{"compound": "monoclinic WOCl2", "space_group": "C2/m, #12", "system": "P = 6 GPa", "method": "r2SCAN+rVV10", "cell volume per atom [A^3/atom]": 16.9}
{"compound": "D019 Co3W", "system": "under biaxial strain of +2.4% in the (0001) plane, other dimensions fixed", "method": "HSEsol", "remark": "doubtful", "strain energy [meV per atom]": 28.17, "mean in-plane stress σ∥ (positive = tensile) [GPa]": 15.44}
{"compound": "tetragonal CdHgSeTe", "space_group": "P-4m2, #115", "method": "DFT (LDA)", "formation energy from the elements [eV per atom]": -0.31}
{"compound": "monoclinic Pd10VTi", "space_group": "C2/m, #12", "method": "DFT-PBEsol", "formation energy from the elements [eV per atom]": -0.36}
{"compound": "hexagonal GaFe2La", "space_group": "P6_3/mmc, #194", "method": "WC", "net spin moment [Bohr magnetons per atom]": 0.89}
{"compound": "tetragonal Ni8W", "space_group": "I4/mmm, #139", "system": "uniaxial [100] strain of +2.4%", "method": "N12", "electronic DOS in a window of about ±0.2 eV centered on the Fermi energy [states/eV per atom]": 1.130, "strain energy [meV per atom]": 4.374, "tension-positive uniaxial stress [GPa]": 5.103}
{"compound": "FeRh4AgGa2", "space_group": "P4/mmm", "method": "DFT (LDA)", "net spin moment [Bohr magnetons per atom]": 0.55}
{"compound": "orthorhombic Ga2Ir2Fe2TiZr", "space_group": "I222, #23", "method": "PET-OMat-S (machine-learned potential)", "VRH shear modulus G [GPa]": 80.64, "Hill-averaged Young's modulus [GPa]": 214.6, "Γ-point frequency of the computational cell's topmost phonon branch [cm⁻¹]": 327.6, "ΔE relative to the P-4m2 ordered structure (100% unlike pairs) [meV per atom]": 48.59, "Hill-averaged Poisson ratio": 0.330, "polycrystalline longitudinal sound velocity [km s⁻¹]": 5.322}
{"compound": "orthorhombic In3AgAu2Y2Ca", "space_group": "Imm2, #44", "method": "DFT-HSE06", "electronic DOS in a window of about ±0.4 eV centered on the Fermi energy [states/eV per atom]": 0.362}
{"compound": "monoclinic TaS2", "space_group": "P2_1/c, #14", "method": "DFT (LDA)", "electronic DOS in a window of about ±0.4 eV centered on the Fermi energy [states/eV per atom]": 0.412}
{"compound": "HgScAu", "space_group": "P63/mmc", "method": "MACE-MPA-0 (machine-learned potential)", "Debye temperature (elastic) [K]": 191.8}
{"compound": "tetragonal GaZr4Si", "space_group": "I422, #97", "system": "P = 1.5 GPa", "method": "optPBE-vdW", "cell volume per atom [A^3/atom]": 19.8}